DFT results

At the r²SCAN+SOC level, Pd4PtTa2 (C2/m) shows a volume per atom of 15.5 Å³ per atom.